Computed values

Calculations on Sc substituting for Mn in MnB (space group Cmcm) (1 in 12) with PBEsol+DMFT yield a max. long-lived d moment (PM state) of 1.468 μ_B and a max. d-shell μ_inst of 2.358 μ_B. Calculations on neutral scandium on the yttrium site (Sc_Y) (site 4 of 4) in ordered Y₃Sc₀.₅Al₀.₅N₄ (space group P2/m, #10) (32-atom host supercell) with HISS+SOC yield a calculated largest energy gap near the Fermi level of 1.709 eV and a calculated energy gap between occupied and unoccupied states of 1.709 eV.